{"formula": "gaseous Hf(SiHClF)F3", "xc": "ωB97X-D3(BJ)", "dipole moment [D]": 1.69}